Computed values

Within ωB97M-V/SMD//B3LYP-D4, the second intermediate in the aqueous cleavage of the Ge-Ge bond of Ge(OH)3-GeH3 (a cluster model of germanium) by HF with H3O⁺ (3 further explicit waters, etchant at 1 mol/L, its parts already together, associative path; at this point: with the bond broken and a new group on the center) is found to have an intrinsic atomic orbital (IAO) charge on the Ge center of 1.86 e, a q_IAO(leaving Ge) of -0.34 e and a Wiberg bond order of the new Ge–F bond of 0.65.
the intermediate in the aqueous cleavage of the Ge-Ge bond of GeH(OH)2-GeH3 (a cluster model of germanium) by water (helped by H3PO4) (3 further explicit waters, etchant at 1 mol/L, direct path with no adduct; at this point: with the bond broken and a new group on the center) was studied in ωB97M-V/SMD//B3LYP-D4, where its intrinsic atomic orbital (IAO) charge on the Ge center equals 1.51 e and its q_IAO(leaving Ge) equals -0.36 e.